DFT results

* rutile magnesium fluoride, (100) surface, film thickness 9.4 Å: PBE average nearest-neighbor distance ⟨dNN⟩ 1.969 Å, slab thickness d between the centres of the outermost atoms 9.038 Å, shortest interatomic distance 1.918 Å